(20-1)-oriented CsGaSBr2 surface (C2/m, monoclinic) | r²SCAN | ionization potential: 6.0 eV
(21-31)-oriented rhombohedral zinc orthogermanate surface | r²SCAN | ionization potential: 6.8 eV
(001)-oriented ScSb3Te6 surface (C2/m, monoclinic) | r2SCAN+rVV10 | ionization potential: 5.0 eV
(001)-oriented Ba3Sc2O6 surface (I4/mmm, tetragonal) | r²SCAN | ionization potential: 4.0 eV
(100)-oriented MgMnB24C4 surface (Imm2, orthorhombic) | r²SCAN | ionization potential: 4.5 eV
(100)-oriented NdLuSc2O6 surface (Pmc2_1, orthorhombic) | r²SCAN (remark: 4f levels left out) | ionization potential: 5.3 eV
(001)-oriented Cu2PaTe3 surface (Cmcm, orthorhombic) | r2SCAN+rVV10 | ionization potential: 5.1 eV
(11-20)-oriented MgCdS2 surface (R3m, rhombohedral) | r2SCAN+rVV10 | ionization potential: 6.4 eV
(0001)-oriented La14Ti12O45 surface (P312, trigonal) | r²SCAN | ionization potential: 5.4 eV
(01-15)-oriented Li2Sn2Te3 surface (R-3m, rhombohedral) | r2SCAN+rVV10 | ionization potential: 4.4 eV
MgZr7O15 (P-1), (11-3) surface | r²SCAN | ionization potential: 6.8 eV
(0001)-oriented Li2ThP2 surface (P-3m1, trigonal) | r2SCAN+rVV10 | ionization potential: 3.8 eV
MgTiSb2O8 (Cmm2), (100) surface | r²SCAN | ionization potential: 7.7 eV
Ba2Bi6O8Se3 (P-4m2), (001) surface | r2SCAN+rVV10 | ionization potential: 4.5 eV
(100)-oriented AgZnF5 surface (C2/c, monoclinic) | r²SCAN | ionization potential: 8.7 eV
(001)-oriented Ca2(O2)F2 surface (C2/m, monoclinic) | r2SCAN+rVV10 | ionization potential: 5.3 eV
(100)-oriented Cs5SiBiAs2 surface (Pnma, orthorhombic) | r²SCAN | ionization potential: 1.8 eV
(0001)-oriented Mg2GaAl3C4 surface (P-3m1, trigonal) | r²SCAN | ionization potential: 4.0 eV
trifluoramine (NF3) (I-43d, cubic), (110) slab | r2SCAN+rVV10 | ionization potential: 8.9 eV
(11-20)-oriented Be2Si2C3 surface (R3m, rhombohedral) | r²SCAN | ionization potential: 5.1 eV
(11-20)-oriented HgCd2PoTe2 surface (P3m1, trigonal) | r2SCAN+rVV10 | ionization potential: 5.2 eV
Nb3V3O8 (P2/m), (001) surface | r2SCAN+U | ionization potential: 2.6 eV
(010)-oriented Ga3GeSbAs2 surface (Imm2, orthorhombic) | r2SCAN+rVV10 | ionization potential: 4.6 eV
(110)-oriented TlSe-type InGaSe2 surface | r2SCAN+rVV10 | ionization potential: 4.7 eV
Y3ZrO6 (R-3), (11-20) surface | r2SCAN+rVV10 | ionization potential: 3.1 eV